crystal  symmetry  case  functional  remark  total magnetization of the cell [μB]  largest single-site spin moment (m_max) [μB]
GeSi2N4  P21/m  O substituting for N (site 3 of 4), 1 in 16  PBEsol  -  1  0.209
Mn2SSe  R-3m  neutral antisite Se on the Mn sublattice, 28-atom supercell  PBEsol+U  doubtful: the moment doesn't fit the electron count, so bands are partly filled on this k-mesh  1.74  4.405